First-principles data

formula, symmetry, theory, ΔE(VB1–VB2) [eV]
NaSnP, P63mc, r2SCAN+rVV10, 0.59
Y2H2TeSe, P-3m1, r2SCAN meta-GGA, 0.00
Sr3GeSe4, Pmn21, r2SCAN+rVV10, 0.00
beta-NaTiO(PO4), -, r2SCAN meta-GGA, 0.00
Sc2Se3 (scandium sesquiselenide), R-3, r2SCAN meta-GGA, 0.00
YRhTeO6, P-31c, r2SCAN meta-GGA, 0.00
CsCaPO4 (cesium calcium orthophosphate), P21/m, r2SCAN meta-GGA, 0.00
Ca6HfO8, Fm-3m, r2SCAN meta-GGA, 0.00